Calculated properties

| compound | symmetry | functional | remark | highest phonon wavenumber at q = 0 (without LO–TO splitting) [1/cm] |
|---|---|---|---|---|
| tetragonal Pd2HfSi2 | I4/mmm, tetragonal | PET-MAD-S 1.6 (machine-learned potential) | without LO-TO splitting | 580 |
| YScSb2 | Pmmn | PET-MAD-S 1.6 (machine-learned potential) | without LO-TO splitting | 203 |
| tetragonal Al5TaTi4 | P4/mmm, tetragonal | EAM (force field) | doubtful: it relaxed to a cell whose proportions differ from the given one's by over 8%; without LO-TO splitting | 282 |
| monoclinic SnBi2FeO6 | P2_1/c, monoclinic | DFT-PBEsol | without LO-TO splitting | 534 |